| crystal | symmetry | theory | density of states within about 0.4 eV of the Fermi level [states/eV per atom] |
|---|---|---|---|
| C2NbTa | R3m | LDA | 0.347 |